DFT results

TiN(111) with a complete O monolayer at the would-be N positions and 1/3 ML of H bound to O, surface O atom (bonded to 3 Ti, and to Al of the adsorbate; level with the adsorbate-free surface's top heavy atom; one of 2 alike) beside the adsorbed product of the step O-H* + AlMe3 → O-AlMe2* + CH4, adsorbed at a surface density of 1.08 × 10¹⁴ per cm²; r2SCAN+rVV10 (remark: an idealized termination; the product may have lower forms); min. O-Ti bond distance 2.06 Å; maximum bond distance r_max(O–Ti) 2.14 Å; O–Al(ads) bond length 1.91 Å